First-principles data

(100)-oriented Mg$_{24}$Zn$_{4}$Ni$_{3}$GeO$_{32}$ surface (I4/mmm, #139)
functional: r2SCAN+U
surface formation energy: 0.97 J/m²

(001)-oriented ScIrCu surface (Imma, #74)
functional: r2SCAN
surface formation energy: 1.85 J/m²